crystal & space group & method & result \\
\hline
Al2Au3Y & Cmmm, No. 65 & DFT (r2SCAN) & interband imaginary permittivity ε″ at 3 eV 14; interband imaginary permittivity ε″ at 5 eV 6.9 \\
BaCl8MoTl2 & P2/m, No. 10 & r²SCAN+U+rVV10 & electron DOS effective mass 1.7 m_e; electron effective density of states (Nc) at 300 K 5.7e+19 per cm³; energy of the next same-spin conduction band above the lowest conduction band 1.82 eV; hole eff. mass 2.4 m_e; valence-band density-of-states effective mass 2.6 m_e; N_V (300 K) 1e+20 per cm³ \\
CaEuIn4Rh2 & Amm2, No. 38 & DFT (r2SCAN) & average Bader charge of Ca 1.37 e; average Bader charge of Eu 1.27 e; average Bader charge of Rh -1.22 e; average Bader charge of In -0.05 e \\
Au3F12Y & R-3c, No. 167 & DFT (r2SCAN) & yttrium 4d occupation number per atom 0.9; centroid of the occupied Y 4d PDOS (E_VBM = 0) -4.05 eV; gold 5d occupation number per atom 8.6; centroid of the occupied Au 5d PDOS (E_VBM = 0) -2.75 eV; fluorine 2p occupation number per atom 5.5; centroid of the occupied F 2p PDOS (E_VBM = 0) -2.84 eV \\
Au7GaBi2 & P-4m2 & DFT (r2SCAN) & D(E_F) with spin-orbit interaction 0.33 per eV per atom \\
Sr2NiRuO6 & I4/m & r²SCAN+U & ρλ figure of merit along the worst transport axis 33.5 ×10⁻¹⁶ Ω m²; charge-current spin polarization P_j 100 % \\
Rh3Y2Zn & P63/mmc, No. 194 & DFT (r2SCAN) & mean imaginary part of the interband dielectric function from 800 to 2500 nm 42 \\
C3Cr4Ge3Mo2 & C2/c, No. 15 & DFT (r2SCAN) & electric field gradient (EFG) V_zz at molybdenum nuclei -1.97 ×10²¹ V/m²; asymmetry parameter of the electric field gradient at Mo 0.39; modulus of the molybdenum nuclear quadrupole coupling e²Qq/h 1.05 MHz; Mo NQR frequency ν_NQR (highest line) 0.306 MHz \\
AgBi2Mg5Rh2 & P4/mbm, No. 127 & DFT (r2SCAN) & interband imaginary permittivity ε″ at 0.5 eV 108; interband imaginary permittivity ε″ at 0.75 eV 68; interband imaginary permittivity ε″ at 1 eV 59; interband imaginary permittivity ε″ at 1.25 eV 33; interband imaginary permittivity ε″ at 1.5 eV 26; interband imaginary permittivity ε″ at 2 eV 19 \\
AcI4Tl & C2/m, No. 12 & r²SCAN+rVV10 & in-plane electron mass 0.79 m_e; electron DOS effective mass 1.5 m_e; electron effective density of states (Nc) at 300 K 4.6e+19 per cm³; gap to the next-higher conduction band 1.12 eV; hole eff. mass 1.5 m_e; intralayer hole effective mass 1.3 m_e \\
SmCu4Al8 & I4/mmm & DFT (r2SCAN) & shortest Cu–Al bond length 2.55 Å; shortest Al–Al distance 2.65 Å; shortest Sm–Al bond length 3.06 Å \\
InNbO6Sr2 & Fm-3m, No. 225 & r²SCAN + SOC & spin-orbit splitting energy Δ_0 of the valence band 0.018 eV; spin-orbit-induced spin splitting in the valence band 0.00 meV; linear-in-k valence-band spin-splitting parameter 0.00 eV Å; spin-orbit-induced spin splitting in the conduction band 0.00 meV; spin-splitting coefficient α_CB 0.00 eV Å \\
C10H5BrO3 & P-1, No. 2 & r²SCAN+rVV10 & compression modulus 15 GPa \\
IrPtZn6 & Pmm2 & DFT (r2SCAN) & width of the hyperbolic frequency range 0.00 eV; mean imaginary part of the interband dielectric function from 800 to 2500 nm 37 \\
Cu3FeS4 & I-42m & hybrid DFT (HSE06) & calculated band gap E_g 0.00 eV \\
Al6CaFe6 & Immm, No. 71 & DFT (r2SCAN) & calculated band gap E_g 0.00 eV \\
C15H16O3S & Pc, No. 7 & r²SCAN+rVV10 shifted to the HSE06 gap & direct optical absorption onset E_onset at 1 μm⁻¹ 4.27 eV; calculated onset energy in excess of the band gap E_g 0.07 eV; direct optical absorption onset E_onset at 10 μm⁻¹ 4.37 eV; direct absorption coefficient at 589 nm 0.00 per μm; ideal solar conversion efficiency of a 0.5 micron thick PV cell without phonon-assisted absorption 0.0 % \\
SrCa7Mn6Al2O20 & P1 & r²SCAN+U & electron effective mass at 3° from the normal to the ac plane 0.43 m_e; effective electron mass at 3° to the a direction 0.55 m_e; effective electron mass in the c direction 4.6 m_e \\
Cl4I2K2Tc & C2/m, No. 12 & r²SCAN+rVV10 shifted to the HSE06 gap & calculated onset energy in excess of the band gap E_g 0.14 eV; direct optical absorption onset E_onset at 10 μm⁻¹ 2.71 eV; direct absorption coefficient at 589 nm 0.00 per μm; ideal solar conversion efficiency of a 0.5 micron thick PV cell without phonon-assisted absorption 9.1 % \\
SrPdBi2 & Cmcm & r²SCAN+rVV10 & interband imaginary permittivity ε″ at 0.5 eV 63; interband imaginary permittivity ε″ at 0.75 eV 40; interband imaginary permittivity ε″ at 1 eV 26; interband imaginary permittivity ε″ at 1.25 eV 17; interband imaginary permittivity ε″ at 1.5 eV 14; interband imaginary permittivity ε″ at 2 eV 12 \\
O12Sb5Y & R-3m, No. 166 & DFT (r2SCAN) & B/G ratio 1.69; longitudinal sound velocity 5.52 km/s; v_t 3.17 km/s; average sound velocity 3.53 km/s; Debye temperature 440 K; minimum lattice thermal conductivity κ_min 1.2 W m⁻¹ K⁻¹ \\
HgKPuSe3 & Cmcm, No. 63 & r²SCAN+rVV10 & energy separation between the spin-up and spin-down valence band maxima 1.13 eV; spin splitting between the conduction band edges 0.13 eV \\
LiNpO3Rb & Cmcm, No. 63 & r²SCAN+U & hull distance 0.0 meV atom⁻¹; density 6.39 g cm⁻³ \\
Ca5In & P4/mmm & DFT (r2SCAN) & bare intraband plasma frequency ħω_p 3.52 eV; lowest of the three principal unscreened plasma energies 3.35 eV; energy of the lowest plasmon mode 9.24 eV; plasmonic quality factor −ε_1/ε_2 at 633 nm 1.9; absorptance averaged over the solar spectrum in the opaque limit 27 %; visible light transmittance of a 10 nm film 62 % \\
Sc3BSe6 & Cmc21 & hybrid DFT (HSE06) & calculated band gap E_g 1.91 eV \\
HfMg & Pmmn, No. 59 & DFT (r2SCAN) & atomic volume 22.3 Å3/atom \\
HfOsSi & P-62m, No. 189 & DFT (r2SCAN) & colour parameter L* 72; redness (a*) -3; CIE b* -7; CIE 1976 a,b chroma 7 \\
Ta3Nb4W2 & C2/m & DFT (r2SCAN) & reflectivity (450 nm) 51 %; reflectivity (550 nm) 53 %; reflectivity (633 nm) 54 %; reflectivity (650 nm) 54 % \\
Na2O3Zn2 & P21/c, No. 14 & DFT (r2SCAN) & modulus of the zinc nuclear quadrupole coupling e²Qq/h 15.5 MHz; Zn NQR frequency ν_NQR (highest line) 4.53 MHz \\
SbSe & P-3m1, No. 164 & r²SCAN+rVV10 & calculated band gap E_g 0.00 eV \\
CsSc(SO4)2 & P-3m1 & DFT (r2SCAN) & cesium 5p occupation number per atom 6.0; centroid of the occupied Cs 5p PDOS (E_VBM = 0) -5.31 eV; scandium 3d occupation number per atom 1.2; centroid of the occupied Sc 3d PDOS (E_VBM = 0) -4.07 eV; sulfur 3p occupation number per atom 1.2; centroid of the occupied S 3p PDOS (E_VBM = 0) -6.04 eV \\
Al4Pt13Y6 & Im-3m, No. 229 & DFT (r2SCAN) & shortest Pt–Al bond length 2.55 Å; shortest Y–Pt bond length 2.85 Å \\